Q: What does HSE06 hybrid DFT give for Ba₃MgO₉Tc₂ in P3̄m1?
A: The computed energy band gap is 1.4 eV.

Q: What does r2SCAN meta-GGA give for AlInLa₆ in P4/mmm?
A: The net spin moment is 0.1 μB per atom.

Q: What does r2SCAN meta-GGA give for ZnAl2S4 in Fd-3m?
A: The mean atoms-in-molecules (AIM) basin volume for Zn is 13.3 Å³, the mean atoms-in-molecules (AIM) basin volume for Al is 4.6 Å³ and the mean atoms-in-molecules (AIM) basin volume for S is 25.8 Å³.

Task: estimate the r2SCAN meta-GGA result for AlAuNb₄ in Cmmm.
Answer: interband ε2 at 3 eV 19 and interband ε2 at 5 eV 13

Task: estimate the r²SCAN+rVV10 result for C17H17NO2S in P-1.
Answer: S quadrupolar coupling constant CQ (absolute value) 10.6 MHz and highest NQR transition frequency for S 5.34 MHz

Q: What does r²SCAN+rVV10 give for Li₃Pa₂PuTe₆ in C2/m?
A: The computed energy band gap is 0.1 eV.

Task: estimate the r²SCAN+rVV10 shifted to the HSE06 gap result for F₂O₆P₂Ti in P3̄m1.
Answer: refractive index perpendicular to the c axis at 589 nm 1.82 and nc(589 nm) 1.69

Task: estimate the r²SCAN+rVV10 result for Na2CaI2Br2 in C2/m.
Answer: 5p orbital population per I atom (occupied states) 5.7, occupied I 5p band center relative to the valence band maximum -1.17 eV, 4p orbital population per Br atom (occupied states) 5.7 and occupied Br 4p band center relative to the valence band maximum -2.59 eV

Task: estimate the r2SCAN meta-GGA result for YAg2Al5 in Immm.
Answer: E_form -0.2 eV per atom

Q: What does r2SCAN meta-GGA give for HfNbMo in Imma?
A: The E_form is -0.1 eV per atom.

Task: estimate the r2SCAN meta-GGA result for Cu₃Ni₃Se₈ in R3̄m.
Answer: resistivity × MFP, worst axis 21.0 ×10⁻¹⁶ Ω m² and degree of spin polarization of the current 42 %

Q: What does r2SCAN meta-GGA give for Mn₂Te₄Ti in C2/m?
A: The saturation magnetization is 0.64 T and the electron spin polarisation at εF is 98 %.

Q: What does r²SCAN+U give for CuU₂Si₂O₁₀(OH)₂·6H₂O in P1̄?
A: The E_form is -1.9 eV per atom.

Q: What does r²SCAN+rVV10 give for Cs₂LuS₄Sc in P3̄m1?
A: The Sc–S nearest-neighbor distance is 2.64 Å, the Lu–S nearest-neighbor distance is 2.69 Å and the Cs–S nearest-neighbor distance is 3.41 Å.

Q: What does r²SCAN+rVV10 give for NdRb₃Se₆Tb₂ in C2/m?
A: The E_form is -2.0 eV per atom.

Q: What does r2SCAN meta-GGA give for CoIn₈Sc₂ in P4/mmm?
A: The real relative permittivity (n² − k²) at 633 nm is -7.4 and the imaginary dielectric function ε2(633 nm) is 31.

Q: What does r2SCAN meta-GGA give for CaIr₂TiZr in I4̄m2?
A: The minimum Ir–Ir interatomic distance is 2.57 Å, the Ti–Ir nearest-neighbor distance is 2.63 Å, the Zr–Ir nearest-neighbor distance is 2.63 Å and the Ca–Ir nearest-neighbor distance is 3.35 Å.

Q: What does r²SCAN+rVV10 give for Ba₂Bi₂Eu₂O in I4/mmm?
A: The E_form is -1.8 eV per atom.

Q: What does r²SCAN+rVV10 give for Zn2IBr3 in Pmm2?
A: The average volume per atom is 30 Å3/atom.

Q: What does r2SCAN meta-GGA give for Bi₂PtSc₆ in P6̄2m (remark: metallic, and in good metals electrons carry most of the heat)?
A: The K/G is 1.91, the longitudinal sound velocity vL is 4.30 km/s, the vt is 2.39 km/s, the average elastic wave velocity vm is 2.66 km/s, the Debye temperature is 276 K and the minimum lattice thermal conductivity is 0.62 W/(m K).

Q: What does r²SCAN+rVV10 give for C11H23Cl2NSi2Ti in P-1?
A: The Vzz(N) is 2.32 ×10²¹ V/m², the EFG asymmetry parameter η at the N site is 1, the N quadrupolar coupling constant CQ (absolute value) is 1.15 MHz, the highest NQR transition frequency for N is 1.14 MHz, the Vzz(Ti) is -5.08 ×10²¹ V/m² and the EFG asymmetry parameter η at the Ti site is 0.63.

Q: What does r2SCAN meta-GGA give for C₄HfTa₃ in Pm3̄m (remark: metallic, and in good metals electrons carry most of the heat)?
A: The electronic thermal conductivity from the Wiedemann–Franz law at 300 K is 37 W/(m K), the K/G is 1.39, the longitudinal sound velocity vL is 6.65 km/s, the vt is 4.03 km/s, the average elastic wave velocity vm is 4.45 km/s, the Debye temperature is 589 K and the minimum lattice thermal conductivity is 1.6 W/(m K).

Q: What does r2SCAN meta-GGA give for Ca₂Ge₄Pd₃Pt in P4̄m2?
A: The E_form is -0.7 eV per atom.

Q: What does r2SCAN meta-GGA give for CuHfMo in P4/nmm?
A: The unscreened free-carrier plasma energy ħω_p is 4.72 eV, the minimum unscreened ħω_p over polarizations is 3.43 eV, the lowest plasmon excitation energy is 12.50 eV, the solar absorptance αs (opaque) is 44 %, the visible transmittance T_vis at a film thickness of 10 nm is 15 % and the hyperbolic spectral bandwidth Δ(ħω) is 0.00 eV.